Simulation summary

With HSE06 hybrid DFT, we obtain for Pb2YSbO6 in Fm-3m (remark: doubtful: the k-mesh, or the interpolation on it, may be too coarse) an E_onset (α = 10 μm⁻¹) of 4.339 eV.